According to hybrid DFT (HSE06), O vacancy in alpha-SnO in P4/nmm (remark: further charges may be stable) has a charge-state transition level (2+/0) referenced to the VBM of 0.13 eV and a charge-state transition level (2+/0) under the CBM of 0.21 eV.
According to DFT (r2SCAN), MgIrO4 in Pnc2 has an Ir quadrupolar coupling constant C_Q (absolute value) of 638 MHz and a highest zero-field quadrupole resonance frequency of the Ir nuclei of 319 MHz.
According to r2SCAN + spin-orbit coupling, MnTiS4 in P2/m has a Mn orbital magnetic moment (spin quantization axis along b) of 0.004 Bohr magnetons and an orbital moment per Mn atom for M ∥ [1 0 0.24] of 0.003 Bohr magnetons.
According to r2SCAN+rVV10, CdSnP2(100) [I-42d] on top of ZnSnAs2(100) [I-42d], fit 2 (remark: not checked against measurements) has a valence band discontinuity ΔE_v (positive if higher in CdSnP2) of -0.40 eV and a conduction band discontinuity ΔE_c (positive if higher in CdSnP2) of 0.16 eV.
According to r2SCAN + spin-orbit coupling, electrons in SnSb2Te4 in R-3m (remark: The undoped crystal's own electrons and holes change the coefficient by 10 μV/K or more up to 10¹⁸ per cm³ at 300 K, up to 10¹⁹ at 600 K and up to 10²⁰ at 900 K, and the second set's often at heavier doping and lower temperature too. Those values, of which some even have their sign reversed, hang on the gap, and on giving electrons and holes the same relaxation time. r2SCAN usually makes a gap too narrow. HSE06 gives these bands a gap of 0.12 eV) has a peak relaxation-time-normalized power factor at 300 K with S at least 100 μV K⁻¹ in absolute value of 3.6 ×10¹⁰ W/(m K² s).
At the DFT (r2SCAN) level, CrRh3 in P63/mmc (remark: With all its spins parallel, the crystal lies 28 meV per spin above this order in r2SCAN, which is far more than in the model. So its spins don't follow the model, and none of these values can be relied on) shows a Weiss constant θ of 369 K.
At the DFT (r2SCAN) level, YZrIr in Pnma shows an EFG tensor eigenvalue V_zz for Ir of 26.7 ×10²¹ V/m², an EFG asymmetry parameter η at the Ir site of 0.45, an Ir quadrupolar coupling constant C_Q (absolute value) of 526 MHz and a highest zero-field quadrupole resonance frequency of the Ir nuclei of 272 MHz.
According to r2SCAN with HSE06 band edges, interstitial H in MgZn3O4 in Pmn21 (in the growth that favours it most) has an E_form at the VBM (q = +1) of -1.01 eV.
According to HSE06 + spin-orbit coupling, positive charge carriers (holes) in Sr(BrO3)2·H2O in C2/c (remark: The holes are so heavy that they may hop rather than move in bands, which the calculation assumes) has a thermopower at 600 K for a doping level of 1e+18 cm⁻³ of 822 μV/K, a thermopower at 600 K for a doping level of 1e+19 cm⁻³ of 624 μV/K, a thermopower at 600 K for a doping level of 1e+20 cm⁻³ of 425 μV/K and a thermopower at 600 K for a doping level of 1e+21 cm⁻³ of 226 μV/K.
According to DFT (r2SCAN), Cu2ZnSiSeS3 in Cm has a root mean square displacement (RMSD) of Cu along the crystallographic a axis at 298 K of 0.116 angstrom, a root mean square displacement (RMSD) of Cu along the crystallographic b axis at 298 K of 0.124 angstrom, an rms displacement of Cu along c at 298 K of 0.115 angstrom, a root mean square displacement (RMSD) of Zn along the crystallographic a axis at 298 K of 0.103 angstrom, a root mean square displacement (RMSD) of Zn along the crystallographic b axis at 298 K of 0.105 angstrom and an rms displacement of Zn along c at 298 K of 0.108 angstrom.
At the DFT (r2SCAN) level, TaIrPd2 in Amm2 shows an EFG tensor eigenvalue V_zz for Ir of 15.9 ×10²¹ V/m², an EFG asymmetry parameter η at the Ir site of 0.18, an Ir quadrupolar coupling constant C_Q (absolute value) of 314 MHz and a highest zero-field quadrupole resonance frequency of the Ir nuclei of 158 MHz.
At the DFT (r2SCAN) level, 24R-silicon carbide shows a largest component of the Pockels tensor of 0.39 pm/V, a maximum n³r of 6.78 pm/V and a maximum n³r/ε with ε along the applied field of 0.67 pm/V.